Simulation summary

amorphous Ga-Zn oxide (Ga:Zn = 2:1), Zn atom (bonded to 4 O; to 3 O without the defect; 3.77 Å from the defect) at an O vacancy holding one H (charge -1; as H on metal; the missing O was bonded to 2 Ga and 1 Zn; nearest metals Ga at 1.4 Å, Zn at 1.8 Å, Ga at 2.2 Å, Ga at 3.1 Å and Ga at 3.2 Å) by LAK on r2SCAN geometries (remark: such values missed their lab check; a learned potential made the glass; metals trap two of the electrons) → electric quadrupole interaction constant C_Q(⁶⁷Zn) -28.2 MHz
amorphous HfO2 with a surface OH density of 6.7 nm⁻², F atom (bonded to C) of intact adsorbed CH2F2, coverage = 0.84/nm2 by r2SCAN on r2SCAN+rVV10 geometries (remark: one small patch, and a learned potential made the glass) → ground-state Bader charge of F -0.68 e, Bader charge of F with the core hole (hole charge included) 0.05 e, extra electrons in the adsorbate's Bader volumes with the core hole relative to the ground state (overestimate of charge transfer) 0.09
MFM capacitor at V = 0 (film: Pca21 Hf0.5Zr0.5O2 (001), both electrodes: WN (0001) with W termination), 8-cation-plane slab with ordered cations, WN in the NiAs structure epitaxially strained to the slab, atomically abrupt contacts, no domain walls, zero of polarization at cubic fluorite by PBEsol with a finer k-mesh on r2SCAN+rVV10 geometries (remark: the same calculation in r2SCAN+rVV10 missed its lab check; the electrode is strained by up to 7.2%; sensitive to spin; includes any change in the interface's bonding) → Φ_n(P away from electrode) − Φ_n(P toward electrode) -0.15 eV
zircon-type HfSiO4, silicon–boron defect pair (Si_Hf–B_Si), charge -2, Cs symmetry, local vibrational mode: the 2nd highest of 3, mostly of atoms other than the defect's B, in a phonon gap by PBEsol at r2SCAN's lattice (remark: its lab check passed, but had no case like this) → harmonic vibrational wavenumber 775 1/cm
quartz (SiO2) in P3221, trigonal, sulfur–carbon defect pair (S_O–C_Si), charge +1, spin 1/2, about C1 symmetry, nucleus: O with 2 Si at 1.61 Å, 3.29 Å from the atom with the most spin by PBEsol on HSE06 geometries → ¹⁷O Fermi contact term -6.78 MHz, ¹⁷O dipolar hyperfine coupling T (A∥ = a_iso + 2T) -2.31 MHz, ¹⁷O quadrupole coupling constant -4.99 MHz, Voronoi atomic spin population ρ 0.020 electrons
Pd2Al3 in P-3m1, free-standing 2.06 nm thick (0001) film, 20 atomic layers, both faces Al-terminated and cut 1.02 Å above the next Pd layer by RPBE on rescaled r2SCAN geometries → density of states at the Fermi level 0.212 states/(eV atom)
O-transfer channel of the gas-phase Mo(CH2CHCHCH2)2 + N2O reaction leading to MoO(CH2CHCHCH2)2 + N2 by transition-state theory with Eckart tunneling on PBE0-D3(BJ)//ωB97X-D3(BJ) (remark: the same calculation in ωB97M-V missed its lab check on rates; needs a change of spin, so may be far slower; overstated, as the saddle lies below the reactants; a far lower saddle may exist) → log10 of the triplet-channel high-pressure limiting rate coefficient in cm³ molecule⁻¹ s⁻¹ at 100 °C -10.6, log10 of the triplet-channel high-pressure limiting rate coefficient in cm³ molecule⁻¹ s⁻¹ at 200 °C -11.2, log10 of the triplet-channel high-pressure limiting rate coefficient in cm³ molecule⁻¹ s⁻¹ at 300 °C -11.6, log10 of the triplet-channel high-pressure limiting rate coefficient in cm³ molecule⁻¹ s⁻¹ at 400 °C -11.8
subsurface interstitial H in stepped Rh(211), least strongly bound atom of the H adlayer (9.9 nm⁻², 7 per cell), lowest-energy site at a depth of up to 2.15 Å, other adatoms remaining on the surface by rev-vdW-DF2 (remark: this method missed its lab check on pure metals) → ΔE relative to on-surface H 0.61 eV
Co at the coincidence-site interface joining Ir(111) to TiN(001), most compressed Ir site substituted (one solute per 1.02 nm²), 16:11 commensurate cells, misorientation 4.3°, TiN strains 3.6% and 0.3% by r2SCAN (remark: not checked against measurements; an idealized interface, with no sites tried inside the TiN) → energy of the segregated solute minus that of the solute on a substitutional site in bulk Ir -0.13 eV
InSb (F-43m) with C on 1.56% of the Sb sites (2.3×10²⁰ cm⁻³), periodic array of neutral dopants, at the undoped r2SCAN+rVV10 lattice by r2SCAN (remark: the same calculation in HSE06 missed its lab check) → change in m_opt with SOC relative to without SOC (undoped host, RBA, matched hole density) 20 %
Ta atom dissolved interstitially in amorphous Ru46W28N26, seeded in the largest open-volume sites and relaxed, site-averaged by RPBE on r2SCAN geometries (remark: the same calculation in r2SCAN missed its lab check; a learned potential made the glass; some hops end in hardly any well; the glass settled further at some sites; single hops understate the barrier to diffusion) → energy barrier of the most facile single hop 1.26 eV, insertion energy at the transition state of the easiest hop, with respect to bulk Ta 0.60 eV
nitrogen-doped 2H-MoSe2 (P63/mmc) at a doping level of 3.2×10²⁰ atoms/cm³ (1% Se-site substitution), bulk, neutral dopants in a periodic supercell, pristine r2SCAN+rVV10 lattice constants, 3m site symmetry by r2SCAN+rVV10 (remark: not checked against measurements) → mean nearest-neighbour distance of nitrogen 1.999 angstrom, off-site displacement of the nitrogen atom 0.77 angstrom, M_tot per dopant 0.83 Bohr magnetons, ⟨d_NN⟩ of the replaced atom in the pure host 2.530 angstrom
cleavage of the Si–O bond of Si(CH3)2(OH)–OSi(OH)3, a molecular model of a low-κ organosilicate dielectric, by a pair of HF molecules in water, explicit solvation by 3 extra waters, 1 molar etchant in preassociated form, associative channel by PBE0-D3(BJ)/SMD//B3LYP-D4 (remark: this method missed its lab check) → Gibbs free energy of the reactant complex relative to the separated reactants at 25 °C 8.6 kJ mol⁻¹, free energy of the Si–F bond-forming transition state TS1 relative to the isolated reactants at 25 °C 68.4 kJ mol⁻¹, Gibbs energy of the addition intermediate at 25 °C measured from the isolated reactants 47.7 kJ mol⁻¹, Gibbs free energy of TS2 (Si–O bond cleavage with 2 H transfers) relative to the separated reactants at 25 °C 66.6 kJ mol⁻¹, ΔG_PC relative to isolated reactants (T = 25 °C) 10.5 kJ mol⁻¹
the reaction SiH4* → SiH3* + H* on Mo(110) precovered with 1.7 acac per nm², 1.75 nm² cell, acac: acetylacetonate by r2SCAN+rVV10//rev-vdW-DF2 (remark: the same calculation in rev-vdW-DF2 missed its lab check on clean surfaces' barriers; the search may have missed a lower arrangement of the layer; no saddle, as the path falls straight to the products) → barrier along the proposed path, relative to the gas-phase reactant -2.57 eV
AlH(CH3)2 adsorbed on Al-terminated θ-CuAl2(001) precovered with 2.2 Me-amd per nm², 1.83 nm² cell, Me-amd: N,N'-dimethylacetamidinate by optB88-vdW//rev-vdW-DF2 (remark: the same calculation in rev-vdW-DF2 missed its lab check on clean surfaces; the layer has a lower arrangement that the search missed; the clean surface's cell may differ in width) → weakening of adsorption relative to the clean surface (positive if weaker) -0.58 eV
one rhodium atom incorporated on the ruthenium sublattice of RuAl at 4.2 Å below the Al/Ru-terminated (110) face by rev-vdW-DF2 → Rh z-coordinate relative to the top atoms of the clean slab (positive towards vacuum) -4.22 angstrom, shift of Rh from its lattice site 0.00 angstrom, shortest d(Rh–Al) 2.59 angstrom, shortest d(Rh–Ru) 2.98 angstrom, Bader effective charge of Rh -1.87 e, maximum displacement of the host atoms 0.01 angstrom
m-ZrO2, substitutional nickel on the zirconium site, spin magnetic moments of 1 and 2 μB in charge states +1 and 0, respectively by DD-r2SCAN (remark: the same atoms are lower as another defect) → ΔQ (+1/0) 2.02 amu^½ Å, largest atomic displacement between the +1 and 0 charge states 0.27 angstrom
isolated Si adatom on Nb(100) by r2SCAN+rVV10 → closest Nb separation at the diffusion saddle point (lowest-barrier hop) 2.46 angstrom, adatom height at the transition state of the easiest hop, relative to the clean surface's outermost atom 1.05 angstrom, net Bader charge at the saddle point of the lowest-energy hopping path -0.87 e, absolute value of the Hirshfeld-projected spin moment on the adatom, easiest-hop TS 0.00 Bohr magnetons
amorphous Ga-Zn oxide (Ga:Zn = 1:2), O atom (bonded to 2 Ga and 1 Zn at 1.83 to 1.91 Å), defect-free, quenched sample 5 by r2SCAN (remark: such values missed their lab check; a learned potential made the glass) → electric quadrupole coupling constant C_Q of the O-17 nucleus 5.83 MHz, EFG asymmetry parameter η 0.35
TaN in P-6m2, dissolved Zn, rich limits set by the pure elements or spontaneous vacancies, ignoring other compounds by RPBE on r2SCAN geometries (remark: not checked against measurements) → equilibrium activation energy for diffusion by the interstitial mechanism, relative to its most stable site (Ta-rich limit) 8.16 eV, equilibrium activation energy for diffusion by the interstitial mechanism, relative to its most stable site (N-rich limit) 10.05 eV
cubic In2O3, tin–carbon defect pair (Sn_In–C_O), minimum-energy configuration at every charge state by DD-r2SCAN (remark: not checked against measurements) → relaxation volume ΔV_rel of the 0 charge state 3.3 Å³
θ-Al2O3, nitrogen–gallium defect pair (N_O–Ga_Al), minimum-energy configuration at every charge state by HSE06 (remark: not checked against measurements) → minimum principal component of the elastic dipole tensor, charge state -1, Fermi level at the valence band maximum (positive for expansion) 6.4 eV, intermediate principal value of the force dipole tensor (elastic dipole, positive for dilation of the crystal) in the -1 charge state, E_F at the valence band top 7.6 eV, most positive principal value of the elastic dipole tensor for charge state -1, Fermi level pinned at the VBM (positive for an expansive defect) 8.7 eV
polar Pca2₁ Hf0.5Zr0.5O2 containing Sr on 3.12% of cation sites together with compensating O-site vacancies on 1.56% of O sites, (001) film under -3% biaxial strain, one quasirandom Zr16Hf15SrO63 supercell, lowest of the unconstrained polarization-reversal paths found, 32 f.u. reversed by PBEsol (remark: not checked against measurements; the path passes a structure below both polar states) → ferroelectric switching energy barrier 23.9 meV per formula unit
amorphous InZnO_x (In/Zn = 1/2), Zn atom (bonded to 5 O; 2.45 Å from the defect) at interstitial H (charge +1; as a hydroxyl; nearest metals Zn at 2.4 Å, Zn at 2.5 Å, Zn at 2.6 Å, In at 2.7 Å and Zn at 3.0 Å) by r2SCAN (remark: such values missed their lab check; a learned potential made the glass) → electric quadrupole interaction constant C_Q(⁶⁷Zn) 16.8 MHz, EFG asymmetry parameter η 0.79